* the aqueous cleavage of the Si-Ge bond of SiH3-GeH3 (a cluster model of SiGe) by OH⁻, 3 further explicit waters, etchant at 1 mol/L, associative path: PBE0-D3(BJ)/SMD//B3LYP-D4 (remark: this method missed its lab check; no saddle was found, so a constrained structure stands in for it; in ωB97M-V/SMD it lies below a neighboring minimum, so is no barrier from that side) Gibbs energy of the second transition state relative to the separated reactants (Si-Ge breaks, 25 °C) 34.5 kJ/mol
* gas-phase dissociation InMeCl2⁻ → InCl2 + CH3⁻: ωB97M-V//ωB97X-D3(BJ) (remark: not checked against measurements) dissociation energy at 0 K 4.25 eV